Calculated properties

sigma-Ta2Al | optB88-vdW | formation energy per atom: -0.23 eV per atom [experiment: formation enthalpy = -34.2 kJ/mol (298 K, Knudsen effusion mass spectrometry)]
Ba3Gd2P4S16 in Pbcn | BEEF-vdW | m_spin(Gd): 6.90 μ_B